At the HSE06 on r²SCAN geometries level, Ga interstitial at the interstitial-type Frank partial dislocation in cubic Si (#227) (Burgers vector 1/3⟨111⟩, line along ⟨110⟩, fault plane (111), core structure: 5/7 ring, with every atom fourfold, one defect per 15.4 Å of line) (remark: the same calculation in r2SCAN missed its lab check) shows a defect–dislocation binding energy at E$_{F}$ = E$_{V}$ + 0.19 eV, positive for attraction of 1.51 eV and a defect–dislocation binding energy at E$_{F}$ = E$_{V}$ + 0.8 eV, positive for attraction of 1.91 eV.

At the dielectric-dependent r²SCAN hybrid on r²SCAN geometries level, the As vacancy at the Ga core of the perfect 60° dislocation in GaAs (F-43m) (Burgers vector 1/2⟨110⟩, line along ⟨110⟩, glide plane (111), core structure: glide set, with a 5/7 ring and a single period, one defect per 16.0 Å of line) (remark: the same calculation in r2SCAN missed its lab check in Si; includes the potential of a charged line, which depends on the cell) shows a defect–dislocation binding energy at midgap E$_{F}$, q = -1 at the core and q = +1 in the bulk, positive for attraction of 2.04 eV.

According to dielectric-dependent r²SCAN hybrid on r²SCAN geometries, Si on C's site at the C core of the Lomer edge dislocation in SiC (F-43m) (Burgers vector 1/2⟨110⟩, line along ⟨110⟩, glide plane (001), core structure: 5/7 ring, one defect per 12.3 Å of line) (remark: the same calculation in r2SCAN missed its lab check in Si; the crystal between the cell's cores is strongly sheared) has a dislocation binding energy of the defect with charge 0, positive if attractive of 2.23 eV.